Simulation summary

compound & symmetry & system & method & remark & surface energy [J/m²] \\
\hline
La2ZnIn & P4/mmm & (110) surface, 13.3 Å film & vdW-DF2 & doubtful: it includes the strain energy of another functional's geometry & 0.66 \\
rhombohedral AsHgSb & No. 160 & (11$\bar{2}$0) surface plane, thickness t = 5.8 Å & TM & doubtful: it includes the strain energy of another functional's geometry & 0.39 \\
tetragonal AgCuIn$_{2}$S$_{4}$ & No. 121 & (100) surface plane, thickness t = 11.3 Å & r²SCAN & - & 0.98 \\
tetragonal OSZn$_{2}$ & No. 122 & (110) surface plane, thickness t = 3.5 Å & WC & doubtful: it includes the strain energy of another functional's geometry & 0.61 \\
Pt3GeBi5 & P31m & (10-10) surface, 17.1 Å film & r²SCAN & - & 0.63 \\
inverse Heusler CoGeMn$_{2}$ & - & (110) surface plane, thickness t = 4.0 Å & r²SCAN & doubtful: it includes the strain energy of another functional's geometry & 0.87 \\
cubic AuCaLaPd & No. 216 & (110) surface plane, thickness t = 12.7 Å & SevenNet-0 (machine-learned potential) & - & 0.44 \\
tetragonal CoMn$_{3}$ & No. 123 & (110) surface plane, thickness t = 5.9 Å & MEAM (force field) & - & 1.58 \\
monoclinic Pb$_{2}$SeSn$_{2}$Te$_{3}$ & No. 12 & (010) surface plane, thickness t = 8.9 Å & r²SCAN & - & 0.22 \\
MgAc2O4 & I4/mmm & (100) surface, 3.9 Å film & GGA-PBEsol & - & 0.88 \\
orthorhombic bismuth trioxide & No. 60 & (010) surface plane, thickness t = 7.8 Å & LDA & doubtful: it includes the strain energy of another functional's geometry & 0.37 \\
rhombohedral NiRuSi$_{2}$Ta$_{2}$ & No. 160 & (11$\bar{2}$0) surface plane, thickness t = 8.1 Å & r2SCAN+rVV10 & - & 2.84 \\